DFT results

## tetragonal HfNbGe2O8 (No. 115), P = 1.5 GPa
GGA-PBE results
volumetric change: -1.088 %

## HfSn2S4Se2, sheet
HSE06@PBE results
calculated smallest valence-to-conduction band gap at the same k-point: 1.944 eV